First-principles data

a-InGaZnO (In:Ga:Zn = 10:1:1), In atom (bonded to 6 O; 2.72 Å from the defect) at interstitial H (charge -1; as a hydroxyl; nearest metals In at 2.6 Å, Zn at 2.6 Å, In at 2.7 Å, In at 2.8 Å and Zn at 2.9 Å) by HSE06 on r2SCAN geometries (remark: such values missed their lab check, which had only other elements; a learned potential made the glass; it may ionize in a larger cell; metals trap two of the electrons, and in HSE06 such forms are almost never as stable as charge +1) -> C_Q(¹¹⁵In) 191 MHz
wurtzite gallium nitride (space group P63mc), arsenic dopant on a gallium site, total magnetic moment 1 μB for q = +1 and 0 μB for q = 0 by DD-r2SCAN (remark: one charge is never the lowest (negative U)) -> generalised configuration coordinate offset ΔQ between the +1 and 0 charge states 3.29 amu^½ Å, maximum ionic displacement between the +1 and 0 charge states 0.57 Å
(111)-oriented silicon in which every top surface atom carries one H atom, etch step (*Si)GeHCl2 + HCl(g) → *SiH + GeHCl3(g) (HCl breaking the last Ge-Si back bond), A_cell = 1.15 nm² by transition-state theory on rev-vdW-DF2//r2SCAN+rVV10 (remark: r2SCAN+rVV10 missed its lab check on barriers) -> log10 of the reaction rate per free site in s⁻¹ from the gas phase at 1 Torr and 25 °C -24.3, log10 of the reaction rate per free site in s⁻¹ from the gas phase at 1 Torr and 250 °C -12.8, log10 of the reaction rate per free site in s⁻¹ from the gas phase at 1 Torr and 600 °C -6.5, log10 of the rate constant in s⁻¹ for passage from the adsorbed state through the TS at 25 °C -18.9, log10 of the rate constant in s⁻¹ for passage from the adsorbed state through the TS at 250 °C -5.9
bare Mo(110), surface Mo atom (bonded to 10 Mo, and to O of the adsorbate; 0.1 Å above the adsorbate-free surface's top heavy atom; one of 2 alike) beside intact adsorbed iPrOH, coverage 0.89 per nm² by r2SCAN on r2SCAN+rVV10 geometries -> Mo Bader charge (ground state) 0.10 e, Bader charge of Mo with the core hole (hole charge included) -0.32 e
LuPtSn (space group P-62m), r2SCAN structure by PBEsol + Boltzmann transport with a constant relaxation time (remark: the same calculation in r2SCAN missed its lab check on Hall coefficients for a constant mean free path; so anisotropic that a polycrystal's value can lie far from the mean) -> ordinary R_H at 295 K (H ∥ a, low-field limit, negative if electron-like) 3.94 ×10⁻¹⁰ m³/C, ordinary part of the weak-field Hall coefficient at 295 K for H//c (R_H < 0 if electron-like) 33.0 ×10⁻¹⁰ m³/C, direction-averaged ordinary low-field Hall coefficient R_H at 295 K (negative for electrons) 13.6 ×10⁻¹⁰ m³/C
Ge (Fd-3m) with Sb on 3.12% of the Ge sites (1.4×10²¹ cm⁻³), periodic array of neutral dopants, at the undoped r2SCAN lattice, no spin-orbit coupling, conduction band edge taken at L by DFT-r2SCAN (remark: the same calculation in HSE06 missed its lab check; the sampled k-points may miss some valleys) -> optical band gap widening (undoped host, same electron concentration, jellium background) 0.621 eV, electron optical mass in the jellium-doped pure host at equal carrier density 0.201 m_0, intraband plasma frequency of the pure host at equal electron doping with a homogeneous neutralizing background 3.06 eV
initially bare amorphous InGaZnO4 surface after substitution of 2 Br for each of 3.4 O atoms per nm², 1.16 nm² slab cell by r2SCAN+rVV10 (remark: a rebuilt layer, which a real surface needn't reach; one patch of a glass that a learned potential made) -> mean Bader charge before modification of surface In bonded to 3 Br of the added atoms 1.84 e, mean Bader charge of surface In bonded to 3 added Br, after modification 1.73 e, average initial length of the In–O back bonds left unbroken by the modification, for surface In atoms that bond to 3 added Br 2.184 Å, average backbond length to O after the modification for surface In bound to 3 of the added Br (intact backbonds only) 2.170 Å
alumina (Al2O3) (space group R-3c), corundum prototype, stretched to equal strain along both in-plane axes of (10-10), perpendicular strain optimized by DFT-PBEsol -> average in-plane true stress at 0.8% biaxial strain 3.92 GPa, average in-plane true stress at 2% biaxial strain 9.43 GPa, average in-plane true stress at 4% biaxial strain 17.6 GPa, average in-plane true stress at 6% biaxial strain 24.3 GPa, average in-plane true stress at 8% biaxial strain 29.6 GPa